Compound & Space group & Functional & Result \\
\hline
ordered Ga₀.₇₅In₀.₂₅N & R3m, rhombohedral & r²SCAN & lowest q = 0 optical phonon frequency ν_opt (minus sign if imaginary) 76.21 cm⁻¹ \\
Cs₂SnS₂O₈ & R3̄m, rhombohedral & GGA-PBEsol & lowest q = 0 optical phonon frequency ν_opt (minus sign if imaginary) -29.91 cm⁻¹; orientationally averaged electronic relative permittivity εr,∞ 3.219; orientationally averaged refractive index in the long-wavelength limit 1.794; ne − no -0.103 \\